Calculated properties

HSE06+D3(BJ) run on IrSnS4 [P2/m] finished: computed band gap = 0.0 eV